We ran GGA-PBEsol on AsCaMgSbSr [Cmc2_1] (remark: doubtful: two programs disagree under PBEsol) and found that its mh* (harmonic average over directions) is 1.306 m_e.
We ran TASK on CdMgSSe [P-4m2] and found that its mh* (harmonic average over directions) is 0.616 m_e.
We ran rev-vdW-DF2 on AgAsNa2S4 [I-4] and found that its mh* (harmonic average over directions) is 1.754 m_e.
We ran DFT-LDA on Sr3BiBr3 [Pm-3m] and found that its mh* (harmonic average over directions) is 0.270 m_e.
We ran GGA-PBEsol on K2TiWN4 [I-4] and found that its mh* (harmonic average over directions) is 0.869 m_e, its GH is 27.73 GPa, its Hill-averaged Young's modulus is 71.86 GPa, its elastic stiffness coefficient c11 is 117.3 GPa, its elastic stiffness coefficient c12 is 24.84 GPa and its elastic stiffness coefficient c13 is 42.75 GPa.
When Al2InO6Sc [P-3m1] is calculated with r2SCAN+rVV10, the mh* (harmonic average over directions) is 1.588 m_e.
We ran mBEEF on BiCsF6Rb2 [R3] (remark: doubtful) and found that its mh* (harmonic average over directions) is 3.306 m_e.
We ran rVV10 on S5SeSn3 [R3] and found that its mh* (harmonic average over directions) is 0.675 m_e, its GH is 19.95 GPa, its Hill-averaged Young's modulus is 50.53 GPa, its elastic stiffness coefficient c11 is 110.3 GPa and its elastic stiffness coefficient c12 is 32.02 GPa.
When BeCs4P2 [R-3m] is calculated with r2SCAN+D3(BJ)-ATM, the mh* (harmonic average over directions) is 1.258 m_e.
When AlGa5Te6 [Cm] is calculated with rVV10, the mh* (harmonic average over directions) is 0.178 m_e, the GH is 14.96 GPa, the Hill-averaged Young's modulus is 37.59 GPa, the ω_max(Γ) of the simulation cell is 339.1 cm^-1, the energy of mixing ΔE_mix (reference states: GaTe and AlTe, both in space group C2/m) is -3.193 meV/atom and the νH is 0.256.
When BGaP2 [P-4m2] is calculated with GGA-PBEsol (remark: doubtful: the gap is so narrow that the bands may be inverted), the mh* (harmonic average over directions) is 0.237 m_e.
We ran rev-vdW-DF2 on Ge2S3Sn2Te [Pm] and found that its mh* (harmonic average over directions) is 0.894 m_e, its GH is 17.37 GPa, its Hill-averaged Young's modulus is 43.17 GPa, its ω_max(Γ) of the simulation cell is 285.3 cm^-1 and its νH is 0.242.